Calculated properties

Si(100)-(2×1), with one Br on each dimer atom, etch step (*Si)2(*SiBr)SiBr + HF(g) → (*Si)2(*SiBr)SiF + HBr(g) (HF replacing Br), 1.18 nm² cell / r2SCAN+rVV10 (remark: not checked against measurements) / adsorption energy before reaction (negative if bound): -0.25 eV / reaction energy (from the separated reactants to the separated products): -0.17 eV / reaction energy (from the separated reactants to the adsorbed products, before desorption): -0.37 eV / desorption energy of the gaseous product: 0.21 eV
β-Ga2O3, N substituting for O complexed with a Ga monovacancy (NO–VGa), charge +4, at a 4-fold site of Ga and a 4-fold site of O, C1 but nearly Cs symmetry, local vibrational mode: the 2nd highest of 3 / r²SCAN (remark: its lab check passed, but had no case like this) / isotope shift of the harmonic wavenumber (¹⁵N in place of ¹⁴N at the defect's N): -33.2 cm-1
amorphous In-Ga-Zn-O (In:Ga:Zn = 4:1:1), In atom (neighbours O at 2.11, 2.11, 2.12, 2.14 and 2.22 Å; nearest metal In at 3.25 Å; 2.69 Å from the defect) at interstitial H (charge 0; as H on metal; nearest metals Zn at 1.7 Å, In at 2.5 Å, In at 2.7 Å, Zn at 2.9 Å and In at 3.1 Å) / r²SCAN (remark: a learned potential made the glass; the structure isn't a minimum in HSE06; this method's Ga and In couplings were 30 to 70% too small in two measured radicals; the isotropic part lacks core polarization; this form is never the stable one in HSE06) / isotropic ¹¹⁵In hyperfine coupling: -68.1 MHz / principal ¹¹⁵In hyperfine value (smallest in size): -66.2 MHz / principal ¹¹⁵In hyperfine value (middle in size): -67.6 MHz / principal ¹¹⁵In hyperfine value (largest in size): -70.6 MHz
gaseous OsMe2⁻, quartet, anion of: dimethylosmium / B2GP-PLYP-D3(BJ)//ωB97X-D3(BJ) / electronic energy of the doublet relative to the quartet: 0.14 eV